First-principles data

* Ruddlesden-Popper Ba2SnO4 (I4/mmm), Ba on Sn's site, in the growth that favours it most: r2SCAN with HSE06 band edges energy of formation for net charge -1 with the electron chemical potential at the VBM 5.28 eV, energy of formation for net charge -2 with the electron chemical potential at the VBM 7.61 eV
* Ruddlesden-Popper TiSr2O4, Cl-on-O substitution, 4e site at (0, 0, 0.16), most favorable growth conditions for the defect: r2SCAN with HSE06 band edges (remark: further charges may be stable) energy of formation for net charge 0 with the electron chemical potential at the VBM 0.96 eV
* GaLiK2F6 (No. 225), native F interstitial, in the growth regime where the defect forms most readily: r2SCAN with HSE06 band edges energy of formation for net charge +1 with the electron chemical potential at the VBM 0.94 eV
* pyrochlore Sn2Lu2O7, native Sn interstitial, in the growth regime where the defect forms most readily: r2SCAN with HSE06 band edges (remark: further charges may be stable) energy of formation for net charge +3 with the electron chemical potential at the VBM -2.40 eV, energy of formation for net charge +2 with the electron chemical potential at the VBM -0.31 eV
* Ba4Ga2O7 (P21/c), Sn on Ga's site, site 4e at 0.07 0.07 0.2, in the growth that favours it most: r2SCAN with HSE06 band edges (remark: further charges may be stable) energy of formation for net charge 0 with the electron chemical potential at the VBM 1.37 eV
* Mg2PN3 (Cmc21), O on N's site, site 8b at 0.14 0.2 0.55, in the growth that favours it most: r2SCAN with HSE06 band edges energy of formation for net charge +1 with the electron chemical potential at the VBM -1.28 eV
* zircon-type VYO4, Mo-on-vanadium substitution, in the growth regime where the defect forms most readily: r2SCAN with HSE06 band edges (remark: further charges may be stable) energy of formation for net charge +1 with the electron chemical potential at the VBM -3.14 eV, energy of formation for net charge 0 with the electron chemical potential at the VBM 0.33 eV